Calculated properties

According to r²SCAN-D4/SMD//B3LYP-D4, splitting of Si(CH3)2F–OSiH3 (a cluster mimicking low-k organosilica) at the Si–O bond by F⁻ in water (3 additional explicit water molecules, 1 M etchant, associative mechanism) (remark: this method missed its lab check) has a G_rel of the reactant complex (RC) at 25 °C, with the infinitely separated reactants set to zero of 37.3 kJ mol⁻¹, a first transition-state free energy referenced to the reactants at infinite separation (silicon–fluorine bond formation, 25 °C) of 47.6 kJ mol⁻¹, a ΔG(INT) vs. separated reactants (adduct, 25 °C) of 36.9 kJ mol⁻¹, a Gibbs free energy of TS2 (Si–O bond cleavage) relative to the separated reactants at 25 °C of 64.9 kJ mol⁻¹ and a Gibbs free energy change from the separated reactants to the product complex at 25 °C of 47.1 kJ mol⁻¹. According to PBE0-D3(BJ)/SMD//B3LYP-D4, the aqueous cleavage of the Si-H bond of Si(OH)-H on an edge of a ten-atom cage cut from silicon and capped with H, as on a (100) face (a cluster model of silicon) by HF2⁻ (3 additional explicit water molecules, 1 M etchant, associative mechanism) (remark: this method missed its lab check) has a G_rel of the reactant complex (RC) at 25 °C, with the infinitely separated reactants set to zero of 16.2 kJ mol⁻¹, a ΔG‡(TS1) relative to separated reactants (Si–F formation + 2 H transfers, 25 °C) of 58.2 kJ mol⁻¹, a ΔG(INT) vs. separated reactants (adduct, 25 °C) of 46.5 kJ mol⁻¹, a TS2 free energy referenced to the infinitely separated reactants (Si–H bond rupture and 2-fold H transfer, 25 °C) of 74.4 kJ mol⁻¹ and a Gibbs free energy change from the separated reactants to the product complex at 25 °C of -56.1 kJ mol⁻¹.